Simulation summary

At the rVV10 level, ScInTe₃ [Cmc2₁] shows a lowest q = 0 optical phonon frequency ν_opt (minus sign if imaginary) of 31.09 cm-1.